Calculated properties

We ran r²SCAN+rVV10 on christelite (Cu₂Zn₃(SO₄)₂(OH)₆·4H₂O) and found that its net moment is 0.0 μB per atom.

We ran r2SCAN meta-GGA on Pt₂SeBr₂ [No. 119] and found that its net moment is 0.0 μB per atom.

When Be₂TiN₂ [No. 194] is calculated with GGA-PBE, the net moment is 0.0 μB per atom.

When Hf3TiO8 [P2] is calculated with r²SCANh, the net moment is 0.0 μB per atom.